Sn3S4Se2, neutral Se vacancy in a sheet, 36-atom cell; HSE06 (remark: doubtful); work function φ 4.94 eV
MgZnSSe (R3m), (11-20) surface, 6.0 Å film; r2SCAN; calculated bandgap 3.07 eV
monoclinic Sr₃CaPt₂Cu₂Al₈ (#8); r2SCAN; E_form -0.61 eV per atom
tetragonal Mg₂Rh₂Zn (#127); r2SCAN+D3(BJ)-ATM (remark: doubtful); DOS within ~0.2 eV of E_F 0.573 states/eV per atom
monoclinic TaMoReSe₆ (#8); r2SCAN+rVV10; harmonic average of the effective mass of holes over crystal directions 1.187 mₑ
full-Heusler NbNi₂Ga, (110) surface, 6.3 Å slab; LDA; work function φ 4.62 eV
orthorhombic SrTiSi₂O₇ (#63), Fe substitutional on Ti (Fe_Ti), 1 out of 4; DSH; calculated largest E_g near the Fermi energy 5.864 eV; calculated energy of the lowest unoccupied state relative to the highest occupied state 5.864 eV; total spin magnetic moment of the cell 4 μB; highest spin moment of any atom 3.953 μB
Ba2Au4Ga3Sb (P-4m2), As substituting for Sb, 1 in 4; r2SCAN+SOC; DOS within ~0.4 eV of E_F 0.460 states/eV per atom
Cd4SeTe3 (Amm2); r2SCAN; incompressibility 43 GPa
tetragonal Ba₄GeP (#123), Cl substitutional on P (Cl_P), 1 out of 4; LDA (remark: doubtful: it includes the strain energy of another functional's geometry); ΔE_sub -0.04 eV
trigonal Sn₂GeS₃Se₃ (#156), Cl substitutional on Se (Cl_Se) (site 2 of 3), 1 out of 12; rVV10; ΔE_sub -1.54 eV
Sr2CdPAs (Cmc21), (100) surface, 8.7 Å film; r2SCAN; surface energy 0.95 J/m^2
L12 FePd₃, Ni substitutional on Fe (Ni_Fe), doped with 12.5% nickel; PBEsol+DMFT; highest long-lived on-site d-electron moment in the paramagnetic (PM) phase 2.989 μB; max. d-shell μ_inst 3.099 μB
VMoRu (P4/nmm), (100) surface, 6.0 Å film; r2SCAN; DOS within ~0.2 eV of E_F 0.907 states/eV per atom
BaZnIn3 (I4mm), Al substituting for Zn, 1 in 5; HSE06; DOS within ~0.4 eV of E_F 0.282 states/eV per atom
monoclinic Mo₂Sn₃Te₁₀ (#12); MACE-MPA-0 (machine-learned potential) (remark: doubtful: it relaxed to a cell whose proportions differ from the given one's by over 8%); G_VRH 11.23 GPa; VRH Young's modulus 29.77 GPa; ω_max(Γ) of the simulation cell 154.4 cm⁻¹; VRH Poisson's ratio 0.325; longitudinal sound velocity v_l (polycrystalline) 2.552 km s⁻¹; polycrystalline shear wave velocity 1.299 km s⁻¹